Al2Pt3Zr in P63/mmc, No. 194 | r2SCAN meta-GGA | field gradient Vzz (Zr) -6.90 ×10²¹ V/m² | field gradient's asymmetry (Zr) 0.00 | quadrupole coupling size (Zr) 29.4 MHz | highest NQR line (Zr) 8.81 MHz | field gradient Vzz (Al) 1.57 ×10²¹ V/m² | field gradient's asymmetry (Al) 0.00
FrVP2S7 in C2 | r2SCAN+rVV10 | energy above hull 0.0 meV/atom | density 3.34 g/cm³ | formation energy with spin-orbit coupling -0.775 eV/atom
RuAg3Cl2F6 in C2/m, No. 12 | r2SCAN meta-GGA | electrons per atom (filled shells, Ag 4d) 9.8 | band centre from the valence band top (filled shells, Ag 4d) -1.88 eV | electrons per atom (filled shells, Ru 4d) 5.3 | band centre from the valence band top (filled shells, Ru 4d) -5.34 eV | electrons per atom (filled shells, Cl 3p) 5.5 | band centre from the valence band top (filled shells, Cl 3p) -2.95 eV
AgSe in P-1, No. 2 | r2SCAN meta-GGA | energy above hull 51 meV/atom | cohesive energy 2.76 eV/atom | density 6.65 g/cm³
CaFe2O4-type Dy2BaS4 | r2SCAN+rVV10 shifted to the HSE06 gap (remark: 4f levels left out) | theoretical onset above band gap 0.80 eV | onset of direct absorption at 10 per μm 4.00 eV | direct absorption at 589 nm 0.00 per μm | efficiency of an ideal solar cell 0.5 μm thick by direct absorption 2.4 %
ZnMgTeSe in R3m, No. 160 | r2SCAN+rVV10 | electron density of states mass 0.16 m_e | effective density of conduction states at 300 K 1.6e+18 per cm³ | distance to the next conduction band 0.68 eV | hole mass 0.58 m_e | hole density of states mass 1.6 m_e | effective density of valence states at 300 K 4.9e+19 per cm³
Pd3La2Ge4Si in P-4m2, No. 115 | r2SCAN meta-GGA | width of hyperbolic range 0.00 eV | mean interband ε2 from 800 to 2500 nm 37
alpha-MoCl3 in C2/m, No. 12 | r2SCAN+U+rVV10 shifted to the HSE06 gap | onset of direct absorption at 1 per μm 3.74 eV | theoretical onset above band gap 0.17 eV | onset of direct absorption at 10 per μm 3.86 eV | direct absorption at 589 nm 0.00 per μm | efficiency of an ideal solar cell 0.5 μm thick by direct absorption 0.5 %